When an isolated pair of neutral F and Sb atoms (lowest electronic state found, relative to the separate atoms) is calculated with scalar-relativistic r2SCAN (remark: not checked against measurements), the interaction potential at an internuclear distance of 0.5 Å is 915.0 eV, the interaction potential at an internuclear distance of 0.6 Å is 513.7 eV, the interaction potential at an internuclear distance of 0.7 Å is 305.9 eV, the interaction potential at an internuclear distance of 0.8 Å is 191.7 eV, the interaction potential at an internuclear distance of 0.9 Å is 122.6 eV and the interaction potential at an internuclear distance of 1 Å is 74.57 eV.

When brookite TiO2 with 2 In for Ti and 1 O vacancy in 8 formula units (lowest arrangement found, stress-free) is calculated with r2SCAN+rVV10 (remark: this method missed its lab check; these methods wrongly put other TiO2 phases below rutile; the brookite cell's phonons weren't tested), the E − E$_{rutile}$ is 37.8 meV per formula unit.

We ran PBEsol ΔSCF on r2SCAN+rVV10 geometries on a C atom (in CH3; bonded to 3 H, and to Si of the surface; one of 2 alike) of reacted AlMe2Cl (split into Al (on N), 2 × CH3 (on Si) and Cl (on Si)) on beta-Si$_3$N$_4$ (0001) (clean surface) (coverage 0.67 per nm²) (remark: its lab check passed, but had no case like this; the surface is metastable, as it has a lower form; other products may be lower) and found that its C 1s XPS binding energy referred to the vacuum level of the surface before adsorption and calibrated to a single measured peak is 289.45 eV.

When Ag on Ta's site in Ta [Im-3m] is calculated with PBEsol + defect scattering theory, the dilute-limit defect resistivity per at.% is 3.91 μΩ cm per at.%.

We ran HSE06-D3(BJ)//r2SCAN+rVV10 on the etch step (*Si)2(*SiCl)SnCl + Cl2(g) → (*Si)(*SiCl)SnCl2 + *SiCl (Cl2 breaking the Sn-Si back bond; Sn in place of the reacting Si atom) on Cl-Si(100) surface (2×1, 1 Cl on each dimer atom) (1.18 nm² cell) (remark: r2SCAN+rVV10 missed its lab check on barriers; a higher saddle may lie on the way; a lower path may exist) and found that its energy barrier from the adsorbed reactants to the transition state is 0.71 eV, its barrier height relative to the separated reactants is 0.51 eV, its reverse barrier is 1.96 eV and its overall barrier height (largest energy of any state relative to any preceding state) is 0.76 eV.

We ran ωB97X-D3(BJ) on gaseous SiEt (name: ethylsilicon) and found that its zero-point energy is 1.734 eV, its lowest harmonic vibrational wavenumber is 162 cm-1 and its highest harmonic frequency ω$_{max}$ is 3131 cm-1.

When an isolated pair of neutral V and Tl atoms (lowest electronic state found, positive if the Tl end is positive) is calculated with scalar-relativistic r2SCAN, the μ at 0.3 Å separation is 1.40 D, the μ at 0.35 Å separation is 1.47 D, the μ at 0.4 Å separation is -0.23 D, the μ at 0.45 Å separation is -0.30 D, the μ at 0.5 Å separation is -0.57 D and the μ at 0.6 Å separation is -4.09 D.

When the reaction In* + 3 CH3SH(g) → In vacancy holding 3 H + In(SCH3)3(g) at a top In atom (originally bonded to 5 O) on pristine bixbyite In$_2$O$_3$(111) surface (1.78 nm² cell) is calculated with HSE06-D3(BJ)//r2SCAN+rVV10 (remark: r2SCAN+rVV10 missed its lab check on which materials etch), the net reaction energy per atom removed is -0.66 eV.

When an O atom (bonded to 3 In; 3.76 Å from the defect) at interstitial H (charge +1; as a hydroxyl; nearest metals In at 2.6 Å, In at 2.7 Å, Zn at 2.9 Å, In at 2.9 Å and In at 3.1 Å) in amorphous phase of In-Ga-Zn-O with 3:1:1 cation stoichiometry is calculated with HSE06 on r2SCAN geometries (remark: such values missed their lab check; a learned potential made the glass), the electric quadrupole coupling constant C_Q of the O-17 nucleus is 5.36 MHz.

When a Zn atom (neighbours O at 1.96, 1.97, 1.98 and 2.01 Å; nearest metal Zn at 2.89 Å; 5.02 Å from the defect) at an O vacancy (charge +1; the missing O was bonded to 2 In and 1 Ga; nearest metals Ga at 1.9 Å, In at 2.0 Å, In at 2.5 Å, Ga at 3.3 Å and In at 3.7 Å) in underdense amorphous InGaZnO$_4$ of density 4.75 g/cm³ is calculated with HSE06 on r2SCAN geometries (remark: not checked against measurements; a learned potential made the glass; the isotropic part lacks core polarization; this form is never the stable one in HSE06), the A$_{iso}$(⁶⁷Zn) is 10.8 MHz, the ⁶⁷Zn HFC tensor principal value of least magnitude is 10.1 MHz, the principal ⁶⁷Zn hyperfine coupling constant of intermediate magnitude is 10.2 MHz and the ⁶⁷Zn hyperfine principal value (largest in magnitude) is 12.1 MHz.

When the reaction InCp → C5H4In* + H* (by C-H scission, on the surface's metal atoms; InCp = (cyclopentadienyl)indium) on pristine TiN(100) (1.16 nm² cell, gas at 10 Pa) is calculated with transition-state theory on r2SCAN+rVV10 (remark: this method missed its lab check on sticking probabilities; assumes that the H is carried off; its electronic state is in doubt; with estimated vibrations), the log₁₀ of the net reaction rate per surface site (s⁻¹) at 150 °C, side reactions ignored is -8.4, the log₁₀ of the net reaction rate per surface site (s⁻¹) at 250 °C, side reactions ignored is -6.8, the log₁₀ of the net reaction rate per surface site (s⁻¹) at 350 °C, side reactions ignored is -5.6 and the log₁₀ of the net reaction rate per surface site (s⁻¹) at 450 °C, side reactions ignored is -4.7.

When a free-standing ZrO$_2$ slab (parent phase: polar orthorhombic Pca21, orientation: (101), cation layers: 10) (polar axis c, bare, faces named by its polarization as cut) is calculated with r2SCAN+rVV10 (remark: this method missed its lab check; the film left that phase as it relaxed, and what it became depends on the search), the cation interlayer relaxation Δd_7,8 vs. bulk (counted from the P+ surface) is -16.7 %, the cation interlayer relaxation Δd_8,9 vs. bulk (counted from the P+ surface) is 20.6 % and the cation interlayer relaxation Δd_9,10 vs. bulk (counted from the P+ surface) is -27.1 %.

When interstitial B paired with Mo substituting for Cu in Cu [Fm$\bar{3}$m] (108-site supercell, 4.11 Å apart, sharing 1 host neighbour, B beside 6 Cu) is calculated with RPBE on rescaled r2SCAN geometries (remark: not checked against measurements; the lone B has another site of nearly the same energy), the E$_{bind}$ (> 0 attractive, < 0 repulsive) is 0.049 eV.

When the Ta(O)(OH)$_2$(OTa(O)(OH)$_2$) → Ta(O)(OH)$_2$(OS(O)$_2$(OH)) step in water (H$_2$SO$_4$ consumed, Ta(O)(OH)$_3$ produced) (undissociated molecules at 1 mol/L in pure water, no explicit solvent) is calculated with LC-ωPBE-D3(BJ)/SMD//B3LYP-D4 (remark: checked against only a few measurements), the G(products) − G(reactants) at 25 °C is -15.3 kJ mol⁻¹.

We ran PBEsol on wz-GaN:Ca,Hf with 16.7% Ca and 16.7% Hf as percentages of all cation sites ((0001) film at +2% biaxial strain, one quasi-random Ga32Ca8Hf8N48 cell) (remark: the same calculation in HSE06 missed its lab check) and found that its computed band-gap energy (counting any defect levels) is 1.19 eV.

We ran harmonic transition-state theory on RPBE//rev-vdW-DF2 on the dissociation of adsorbed CH$_2$CHCH$_2$ into adsorbed CH$_2$CHCH and H on Mo(110) and found that its log10 of the rate constant of the forward reaction in s⁻¹ at 200 °C is 8.9, its log10 of the rate constant of the forward reaction in s⁻¹ at 300 °C is 9.7, its log10 of the rate constant of the forward reaction in s⁻¹ at 400 °C is 10.4 and its log10 of the backward rate constant in site⁻¹ s⁻¹ at 300 °C and unit coverages is 5.9.

We ran ωB97M-V//ωB97X-D3(BJ) on gaseous SiH3(StBu) (name: (tert-butanethiolato)silane) and found that its ΔE$_{relax}$ (cation, neutral geometry → cation geometry) is -0.25 eV.

When the dissociation of adsorbed CH$_3$C(CH)CHC(CH$_2$)CH$_2$ into adsorbed CH$_3$C(C)CHC(CH$_2$)CH$_2$ and H on Ru(10$\bar{1}$5) is calculated with optB88-vdW//rev-vdW-DF2 (remark: not checked against measurements), the reaction energy at infinite separation of the adsorbed species is -0.51 eV.

When the reaction OH* + ethanedithiol → C2H5S2* + H2O (ethanedithiol = 1,2-ethanedithiol) on amorphous SiO$_2$ with 4.1 OH/nm² (1.45 nm² cell) is calculated with HSE06-D3(BJ)//r2SCAN+rVV10 (remark: r2SCAN+rVV10 missed its lab check on barriers; one patch of a glass that a learned potential made; the slab has a lower form), the E$_a$ from the adsorbed state is 1.69 eV and the TS energy relative to separated reactants is 0.67 eV.

When the gas-phase ion-pair formation e⁻ + SiH2=NH → SiHNH⁺ (rearranged) + H⁻ + e⁻ (parent molecule: silanimine) is calculated with B2GP-PLYP-D3(BJ)//ωB97X-D3(BJ) (remark: not checked against measurements), the thermochemical threshold at 0 K is 8.86 eV.

When the reaction MoCl5 → MoCl4* + Cl* (dissociative adsorption) on bare W(110) surface (1.13 nm² cell) is calculated with rev-vdW-DF2//r2SCAN+rVV10 (remark: not checked against measurements), the reaction energy ΔE, separated reactants → product is -6.41 eV and the reaction energy at the most stable site found, from separated reactants to product is -7.11 eV.

We ran LAK ΔSCF on r2SCAN geometries on an O atom (bonded to 3 Al at 1.76 to 1.82 Å; 4.9 Å into the amorphous Al2O3 from the electrode's outer plane) in a stack of pair of Mo(110) electrodes separated by amorphous Al$_2$O$_3$ (remark: atoms' shifts narrowly missed their lab check; one small model of the interface; the stack has a lower, rebuilt form; the shift's zero is unsure by a few tenths of an eV) and found that its O 1s core-level shift with respect to the mean binding energy in a-Al$_2$O$_3$ 3–5.5 Å from the metal is 0.66 eV.

We ran ωB97X-D3(BJ) on the reactant complex for gas-phase abstraction from TiCl$_4$ by SiCl$_3$ to give TiCl$_3$ and SiCl$_4$ (doublet) and found that its entropy relative to the separated reactants at 298 K and 1 bar is -164.6 J/(mol K), its Ti···Si separation in the additional bonding contact between the reactants is 2.85 angstrom, its Mayer bond order of the additional Ti–Si bond between the two reactants is 0.37, its sum of Hirshfeld charges on the atoms of the first reactant is -0.06 e and its integrated spin density on the atoms of reactant 1 is 0.43.

When Cd-site Ge (GeCd) in wurtzite CdS is calculated with G₀W₀@r2SCAN + r2SCAN+rVV10 relaxation energies (remark: a charge may not be stable; not converged with the cell's size; not checked against measurements), the (2+/+) level relative to the valence band maximum is 1.70 eV and the (+/0) level relative to the valence band maximum is 1.63 eV.